Simulation summary

| formula | case | functional | remark | result |
|---|---|---|---|---|
| amorphous Al2O3 surface with an OH density of 7.2 nm⁻² | reaction C6H6N* + H* → aniline at a full inhibitor layer of aniline (bound by aniline + OH* → C6H6N* + H2O; 4.5 per nm²), 1.11 nm² cell | rev-vdW-DF2//r²SCAN+rVV10 | r2SCAN+rVV10 missed its lab check on layers' densities and losses; one patch of a glass that a learned potential made; the slab has a lower form | energy barrier to reaction 0.16 eV; reaction energy with products adsorbed -0.49 eV; reaction energy to the separated products 1.03 eV; E_des of the gaseous product 1.52 eV |
| fluorite-type CoSi2 | Hf atom occupying a Co lattice site | DFT-PBEsol | not checked against measurements | lowest principal elastic dipole moment (positive sign: defect expands the lattice) 5.1 eV; intermediate principal elastic dipole component (sign convention: positive = expansive) 25.7 eV; highest principal component of the elastic dipole tensor, P_max (positive for expansion of the host) 25.7 eV |
| O vacancy in the near-interface region of amorphous HfO2 on a single MoS2 layer | 6.1 Å into the amorphous HfO2 from interface 1, total charge +1, reaction: H in the O vacancy → the vacancy + H on a nearby anion | r²SCAN+rVV10 | one path at one site in one model; not checked against measurements | activation barrier in the forward direction 2.76 eV |
| transition state for the gas-phase protolysis reaction WCl5 + N2H4 → W(NH2NH)Cl4 + HCl | doublet path, step 1 of 2 | ωB97X-D3(BJ) | - | imaginary frequency ν‡ (absolute value) 67 cm-1; Cl–H distance for the extra bond between the two reactants 2.03 Å; order of the additional chlorine-hydrogen bond between the two reacting species from Mayer analysis 0.22; q_Hirshfeld (first reactant fragment) -0.43 e; α minus β electron population on the first reactant's atoms 0.97 |